Calculated properties

With r2SCAN+rVV10, we obtain for CsNb6I11 in P6_322 a maximal altermagnetic spin-splitting energy of 0.05 eV, an average AM spin splitting of 0.007 eV and an energy by which the lowest altermagnetic ordering is favored over its best non-AM competitor of 0.2 meV per magnetic atom.

Calculations on CsMn2PSe in I4mm with r2SCAN+rVV10 yield a maximal altermagnetic spin-splitting energy of 0.97 eV, an average AM spin splitting of 0.385 eV and an energy by which the lowest altermagnetic ordering is favored over its best non-AM competitor of 1.5 meV per magnetic atom.

Calculations on CuF3 in Fd-3m with r2SCAN yield a maximal altermagnetic spin-splitting energy of 0.25 eV, an average AM spin splitting of 0.041 eV and an energy by which the lowest altermagnetic ordering is favored over its best non-AM competitor of 2.6 meV per magnetic atom.

Calculations on FeVO4 in I41md with r2SCAN+rVV10 yield a maximal altermagnetic spin-splitting energy of 0.80 eV, an average AM spin splitting of 0.174 eV and an energy by which the lowest altermagnetic ordering is favored over its best non-AM competitor of 36.5 meV per magnetic atom.

Calculations on Co2O(PO4) in C2/c with r2SCAN+rVV10 yield a maximal altermagnetic spin-splitting energy of 0.36 eV, an average AM spin splitting of 0.068 eV and an energy by which the lowest altermagnetic ordering is favored over its best non-AM competitor of 59.9 meV per magnetic atom.

Calculations on Zn2VO(PO4)2 in I4cm with r2SCAN+U yield a maximal altermagnetic spin-splitting energy of 0.00 eV, an average AM spin splitting of 0.001 eV and an energy by which the lowest altermagnetic ordering is favored over its best non-AM competitor of 0.0 meV per magnetic atom.

Calculations on orthorhombic LuFeO3 in Pnma with r2SCAN+U yield a maximal altermagnetic spin-splitting energy of 0.16 eV, an average AM spin splitting of 0.024 eV and an energy by which the lowest altermagnetic ordering is favored over its best non-AM competitor of 25.7 meV per magnetic atom.

Calculations on CaFeOSe in Cmc2_1 with r2SCAN yield a maximal altermagnetic spin-splitting energy of 0.08 eV, an average AM spin splitting of 0.008 eV and an energy by which the lowest altermagnetic ordering is favored over its best non-AM competitor of 1.4 meV per magnetic atom.

Calculations on perovskite NdCrO3 with r2SCAN+U yield a maximal altermagnetic spin-splitting energy of 0.09 eV, an average AM spin splitting of 0.017 eV and an energy by which the lowest altermagnetic ordering is favored over its best non-AM competitor of 7.2 meV per magnetic atom.

Calculations on CoO in P4_2/mmc with r2SCAN+U yield a maximal altermagnetic spin-splitting energy of 1.40 eV, an average AM spin splitting of 0.302 eV and an energy by which the lowest altermagnetic ordering is favored over its best non-AM competitor of 21.8 meV per magnetic atom.

Calculations on AgBiF7 in Imma with r2SCAN+rVV10 yield a maximal altermagnetic spin-splitting energy of 0.12 eV, an average AM spin splitting of 0.010 eV and an energy by which the lowest altermagnetic ordering is favored over its best non-AM competitor of 0.1 meV per magnetic atom.

With r2SCAN, we obtain for YCrO2S in Imma a maximal altermagnetic spin-splitting energy of 0.93 eV, an average AM spin splitting of 0.111 eV and an energy by which the lowest altermagnetic ordering is favored over its best non-AM competitor of 2.9 meV per magnetic atom.